Task: estimate the r²SCAN result for rhombohedral Sb2Te2Se (R3m) (temperature: 300, doping: 20).
Answer: two-signed Seebeck coefficient at 300 K 0 μV/K